Calculations on a short-circuited W(110)/ZrO2(001)/W(110) capacitor with a polar Pca2_1 film (8 cation planes thick, bcc W strained to fit the film, abrupt single-domain model, polarization counted from cubic fluorite, with 1 O removed for each outermost cation at its top interface, polarized away from the top interface) with PBEsol with a finer k-mesh on r2SCAN+rVV10 geometries (remark: the same calculation in HSE06 missed its lab check) yield an electron SBH at the interface on the tail side of the polarization vector of 1.07 eV, a Schottky barrier for electrons Φ_Bn (P toward the contact) of 1.65 eV, a Φ_p (P pointing away from the interface) of 2.78 eV and a depth of the valence-band maximum below the electrode Fermi level (P toward the interface) of 2.20 eV.
With HSE06 band edges on the r2SCAN+rVV10 line-up, we obtain for a parallel-plate capacitor of wurtzite-type Al0.67Sc0.33N(0001) with both Pt(111) plates grounded (8 cation planes thick, ordered alloy with zigzag chains of the rarer cation, fcc Pt strained to fit the film, abrupt single-domain model, with Hf in place of all the outermost cations at its top interface, polarized toward the top interface) (remark: this method missed its lab check) an electron SBH at the interface on the tail side of the polarization vector of 1.93 eV, a Schottky barrier for electrons Φ_Bn (P toward the contact) of 1.34 eV, a Φ_p (P pointing away from the interface) of 2.02 eV and a depth of the valence-band maximum below the electrode Fermi level (P toward the interface) of 2.61 eV.
Calculations on a shorted capacitor of tetragonal (P4mm) BaTiO3 (001) on SrO-ended SrRuO3(001) and under TiN(001) (17 cation planes thick, ending in TiO2, cubic perovskite SrRuO3 and rock-salt TiN strained to fit the film, abrupt single-domain model, polarized away from the top interface, reached by spontaneous reversal from the opposite polarity) with spin-polarized r2SCAN+rVV10 on geometries relaxed without spin (remark: the same calculation in HSE06 missed its lab check; the top electrode is strained by up to 6.1%; sensitive to spin; carriers spilled into the film in r2SCAN+rVV10, so barriers and fields reflect a pinned band edge, not the interface) yield an electron SBH at the interface on the tail side of the polarization vector of 0.00 eV, a Schottky barrier for electrons Φ_Bn (P toward the contact) of -0.04 eV, a Φ_p (P pointing away from the interface) of 2.22 eV and a depth of the valence-band maximum below the electrode Fermi level (P toward the interface) of 2.26 eV.
Calculations on a short-circuited Mo(110)/Hf0.5Zr0.5O2(001)/Mo(110) capacitor with a polar Pca2_1 film (8 cation planes thick, ordered alloy, bcc Mo strained to fit the film, abrupt single-domain model, polarization counted from cubic fluorite, with Zn in place of all the outermost cations and 1 O removed for each outermost cation at its top interface, polarized toward the top interface) with LDA on r2SCAN+rVV10 geometries (remark: the same calculation in HSE06 missed its lab check; the film became distorted at an interface) yield an electron SBH at the interface on the tail side of the polarization vector of 1.34 eV, a Schottky barrier for electrons Φ_Bn (P toward the contact) of 1.40 eV, a Φ_p (P pointing away from the interface) of 2.61 eV and a depth of the valence-band maximum below the electrode Fermi level (P toward the interface) of 2.55 eV.
With RPBE on r2SCAN+rVV10 geometries, we obtain for a short-circuited Mo(110)/HfO2(001)/Mo(110) capacitor with a polar Pca2_1 film (8 cation planes thick, bcc Mo strained to fit the film, abrupt single-domain model, polarization counted from cubic fluorite, with 1/2 O removed and 1/2 N added for each outermost cation at its top interface, polarized away from the top interface) (remark: the same calculation in HSE06 missed its lab check) an electron SBH at the interface on the tail side of the polarization vector of 1.94 eV, a Schottky barrier for electrons Φ_Bn (P toward the contact) of 2.21 eV, a Φ_p (P pointing away from the interface) of 2.63 eV and a depth of the valence-band maximum below the electrode Fermi level (P toward the interface) of 2.37 eV.
With HSE06 band edges on the r2SCAN+rVV10 line-up, we obtain for a shorted capacitor of tetragonal (P42/nmc) Hf0.5Zr0.5O2 (100) between Ir(110) electrodes (8 cation planes thick, ordered alloy, clamped to the polar phase's lattice, pseudocubic indices, fourfold axis in the plane along the polar phase's long axis, fcc Ir strained to fit the film, abrupt single-domain model) (remark: this method missed its lab check) a mean electron SBH of the two contacts of 2.44 eV and a hole injection barrier averaged over the top and bottom electrodes of 3.55 eV.
With PBEsol on r2SCAN+rVV10 geometries, we obtain for a short-circuited Ru(0001)/wurtzite Al0.67Sc0.33N(0001)/Ru(0001) capacitor (8 cation planes thick, ordered alloy with zigzag chains of the rarer cation, hcp Ru strained to fit the film, abrupt single-domain model, with 2/3 N added for each outermost cation at its top interface, polarized toward the top interface) (remark: the same calculation in HSE06 missed its lab check) an electron SBH at the interface on the tail side of the polarization vector of 1.13 eV, a Schottky barrier for electrons Φ_Bn (P toward the contact) of 1.79 eV, a Φ_p (P pointing away from the interface) of 1.71 eV and a depth of the valence-band maximum below the electrode Fermi level (P toward the interface) of 1.06 eV.
Calculations on a parallel-plate capacitor of wurtzite-type Al0.67Sc0.33N(0001) with both W(110) plates grounded (8 cation planes thick, ordered alloy with zigzag chains of the rarer cation, bcc W strained to fit the film, abrupt single-domain model, with 1/3 N removed for each outermost cation at its top interface, polarized toward the top interface) with LDA on r2SCAN+rVV10 geometries (remark: the same calculation in HSE06 missed its lab check) yield an electron SBH at the interface on the tail side of the polarization vector of 0.72 eV, a Schottky barrier for electrons Φ_Bn (P toward the contact) of 0.84 eV, a Φ_p (P pointing away from the interface) of 2.07 eV and a depth of the valence-band maximum below the electrode Fermi level (P toward the interface) of 1.95 eV.
Calculations on a shorted capacitor of polar (Pca21) Hf0.5Zr0.5O2 (001) between W(110) electrodes (8 cation planes thick, ordered alloy, bcc W strained to fit the film, abrupt single-domain model, polarization counted from cubic fluorite, with Sr in place of all the outermost cations and 1 O removed for each outermost cation at its top interface, polarized toward the top interface) with RPBE on r2SCAN+rVV10 geometries (remark: the same calculation in HSE06 missed its lab check; the film became distorted at an interface) yield an electron SBH at the interface on the tail side of the polarization vector of 1.68 eV, a Schottky barrier for electrons Φ_Bn (P toward the contact) of 2.40 eV, a Φ_p (P pointing away from the interface) of 2.51 eV and a depth of the valence-band maximum below the electrode Fermi level (P toward the interface) of 1.79 eV.
With PBEsol on r2SCAN+rVV10 geometries, we obtain for (0001)-oriented wurtzite-type Zn0.67Mg0.33O between Zr-terminated ZrB2(0001) electrodes at zero bias (8-cation-plane film, minority cations ordered in zigzag chains, AlB2-prototype ZrB2 strained to the film's in-plane lattice, single domain) (remark: the same calculation in HSE06 missed its lab check; an interface reacted; sensitive to the k-mesh; carriers spilled into the film in r2SCAN+rVV10, so barriers and fields reflect a pinned band edge, not the interface) an electron SBH at the interface on the tail side of the polarization vector of -0.81 eV, a Schottky barrier for electrons Φ_Bn (P toward the contact) of -0.11 eV, a Φ_p (P pointing away from the interface) of 2.41 eV and a depth of the valence-band maximum below the electrode Fermi level (P toward the interface) of 1.71 eV.
With LDA on r2SCAN+rVV10 geometries, we obtain for a polar orthorhombic Hf0.5Zr0.5O2(001) thin film (space group Pca2_1) with cobalt-terminated CoSi2(001) top and bottom electrodes shorted together (ordered alloy slab spanning 8 cation planes, fluorite-phase CoSi2 constrained to the film's in-plane lattice, one domain, abrupt interfaces, polarization defined against cubic fluorite) (remark: the same calculation in HSE06 missed its lab check; the electrode is strained by up to 5.1%) an electron SBH at the interface on the tail side of the polarization vector of 1.20 eV, a Schottky barrier for electrons Φ_Bn (P toward the contact) of 2.65 eV and a depth of the valence-band maximum below the electrode Fermi level (P toward the interface) of 1.36 eV.
With LDA on r2SCAN+rVV10 geometries, we obtain for a short-circuited W(110)/HfO2(001)/W(110) capacitor with a polar Pca2_1 film (8 cation planes thick, bcc W strained to fit the film, abrupt single-domain model, polarization counted from cubic fluorite, with 1 O added for each outermost cation at its top interface, polarized away from the top interface) (remark: the same calculation in HSE06 missed its lab check) an electron SBH at the interface on the tail side of the polarization vector of 1.73 eV, a Schottky barrier for electrons Φ_Bn (P toward the contact) of 1.93 eV, a Φ_p (P pointing away from the interface) of 2.57 eV and a depth of the valence-band maximum below the electrode Fermi level (P toward the interface) of 2.37 eV.
Calculations on a shorted capacitor of polar (Pca21) HfO2 (001) between Ti-ended TiN(111) electrodes (8 cation planes thick, rock-salt TiN strained to fit the film, abrupt single-domain model, polarization counted from cubic fluorite, with 1/2 O removed and 1/2 N added for each outermost cation at its top interface, polarized toward the top interface) with spin-polarized r2SCAN+rVV10 on geometries relaxed without spin (remark: the same calculation in HSE06 missed its lab check; a band edge is near the Fermi level in r2SCAN+rVV10, so carriers may spill into the film; electrons in the film probably pin an interface's barrier) yield an electron SBH at the interface on the tail side of the polarization vector of 1.00 eV, a Schottky barrier for electrons Φ_Bn (P toward the contact) of 0.25 eV, a Φ_p (P pointing away from the interface) of 3.92 eV and a depth of the valence-band maximum below the electrode Fermi level (P toward the interface) of 4.68 eV.
With RPBE on r2SCAN+rVV10 geometries, we obtain for a shorted capacitor of tetragonal (P4mm) PbZr0.5Ti0.5O3 (001) between Cr(001) electrodes (16 cation planes thick, ending in (Zr,Ti)O2 below and PbO above, ordered alloy, bcc Cr strained to fit the film, abrupt single-domain model, polarized away from the top interface) (remark: the same calculation in HSE06 missed its lab check; sensitive to spin; carriers spilled into the film in r2SCAN+rVV10, so barriers and fields reflect a pinned band edge, not the interface; electrons in the film probably pin an interface's barrier) an electron SBH at the interface on the tail side of the polarization vector of 0.15 eV, a Schottky barrier for electrons Φ_Bn (P toward the contact) of -0.09 eV, a Φ_p (P pointing away from the interface) of 2.34 eV and a depth of the valence-band maximum below the electrode Fermi level (P toward the interface) of 2.58 eV.
With RPBE on r2SCAN+rVV10 geometries, we obtain for a shorted capacitor of polar (Pca21) ZrO2 (111) between Ru(0001) electrodes (8 cation planes thick, hcp Ru strained to fit the film, abrupt single-domain model, polarization counted from cubic fluorite) (remark: the same calculation in HSE06 missed its lab check) an electron SBH at the interface on the tail side of the polarization vector of 1.44 eV, a Schottky barrier for electrons Φ_Bn (P toward the contact) of 1.67 eV, a Φ_p (P pointing away from the interface) of 2.48 eV and a depth of the valence-band maximum below the electrode Fermi level (P toward the interface) of 2.25 eV.
Calculations on a shorted capacitor of polar (Pca21) Hf0.5Zr0.5O2 (001) between NbN(110) electrodes (8 cation planes thick, ordered alloy, rock-salt NbN strained to fit the film, abrupt single-domain model, polarization counted from cubic fluorite) with RPBE on r2SCAN+rVV10 geometries (remark: the same calculation in HSE06 missed its lab check) yield a Schottky barrier for electrons Φ_Bn (P toward the contact) of 0.30 eV.